AlN (wurtzite), Sc content 16.7% of cation sites (film orientation (0001), -3% biaxial strain, Al$_{40}$Sc$_{8}$N$_{48}$ simulation cell, one quasi-random structure) was studied in HSE06 on r2SCAN+rVV10 geometries (remark: this method missed its lab check), where its calculated E$_{g}$ (counting any defect levels) equals 5.39 eV.

orthorhombic antipolar HfO$_{2}$ (space group No. 61, Pbca) containing lead on 9.38% of its cation sites and charge-balancing oxygen vacancies on 4.69% of its O sites (zero stress, one Hf$_{29}$Pb$_{3}$O$_{61}$ special quasirandom structure (SQS)) was studied in r2SCAN+rVV10 (remark: not checked against measurements), where its calculated E$_{g}$ (counting any defect levels) equals 3.12 eV.

tetragonal ZrO$_{2}$:Al,Ta (P42/nmc, 6.25% Al and 6.25% Ta relative to all cations) (film constrained in plane to the (001) net of the polar phase, biaxially strained by -2%, own lowest-energy orientation, alloy modeled by one Zr$_{28}$Al$_{2}$Ta$_{2}$O$_{64}$ SQS) was studied in DFT (PBEsol) (remark: not checked against measurements; the tetragonal cell is distorted, and is tetragonal only on average), where its calculated E$_{g}$ (counting any defect levels) equals 3.70 eV.

Ga$_{0.75}$Sc$_{0.25}$N (wurtzite), La content 2.08% of cation sites (zero stress, one Ga$_{35}$Sc$_{12}$LaN$_{48}$ special quasirandom structure (SQS)) was studied in HSE06 hybrid DFT (remark: this method missed its lab check), where its calculated E$_{g}$ (counting any defect levels) equals 3.53 eV.

wurtzite GaN with Mg on 12.5% of the cation sites and Zr on 12.5% of the cation sites (stress-free, one quasi-random Ga36Mg6Zr6N48 cell) was studied in HSE06 hybrid DFT (remark: this method missed its lab check), where its calculated E$_{g}$ (counting any defect levels) equals 2.89 eV.

tetragonal Hf$_{0.5}$Zr$_{0.5}$O$_{2}$:Y,P (P42/nmc, 9.38% Y and 9.38% P relative to all cations) (zero stress, one Hf$_{13}$Zr$_{13}$Y$_{3}$P$_{3}$O$_{64}$ special quasirandom structure (SQS)) was studied in HSE06 hybrid DFT (remark: not checked against measurements; the tetragonal cell is distorted, and is tetragonal only on average), where its calculated E$_{g}$ (counting any defect levels) equals 5.68 eV.

Sc-doped polar orthorhombic (Pca2_1) ZrO$_{2}$ with Sc on 6.25% of cation sites, compensating vacancies on 1.56% and uncompensated vacancies on 3.12% of the O sites (zero stress, one Zr$_{30}$Sc$_{2}$O$_{61}$ special quasirandom structure (SQS)) was studied in DFT-LDA (remark: not checked against measurements), where its calculated E$_{g}$ (counting any defect levels) equals 1.02 eV.

Within HSE06 on r2SCAN+rVV10 geometries, non-polar orthorhombic HfO$_{2}$ (space group Pbcn) doped with 3.12 cat.% Mg and charge-balanced by oxygen vacancies on 1.56% of oxygen sites (film constrained in plane to the (001) net of the polar phase, biaxially strained by -3%, own lowest-energy orientation, alloy modeled by one Hf$_{31}$MgO$_{63}$ SQS) (remark: not checked against measurements) is found to have a calculated E$_{g}$ (counting any defect levels) of 5.47 eV.

antipolar orthorhombic (Pbca) ZrO2 with Ga on 12.5% of the cation sites and Ta on 12.5% of the cation sites (stress-free, one quasi-random Zr24Ga4Ta4O64 cell) was studied in HSE06 on r2SCAN+rVV10 geometries (remark: not checked against measurements), where its calculated E$_{g}$ (counting any defect levels) equals 5.09 eV.

Within HSE06 hybrid DFT, monoclinic (P21/c) HfO2 with Ta on 12.5% of the cation sites and N on 6.25% of the anion sites (stress-free, one quasi-random Hf28Ta4O60N4 cell) (remark: not checked against measurements) is found to have a calculated E$_{g}$ (counting any defect levels) of 4.65 eV.

Within HSE06 on r2SCAN+rVV10 geometries, wurtzite ZnO with Be on 8.33% of the cation sites (stress-free, one quasi-random Zn44Be4O48 cell) (remark: this method missed its lab check) is found to have a calculated E$_{g}$ (counting any defect levels) of 2.81 eV.

Within rev-vdW-DF2, a MoS$_{2}$ monolayer on a polar CuBiP$_{2}$S$_{6}$ monolayer (2×2 MoS$_{2}$ on the Cu side of a 1×1 polar layer strained to match, P toward MoS$_{2}$) (remark: not checked against measurements) is found to have a calculated E$_{g}$ of 1.66 eV.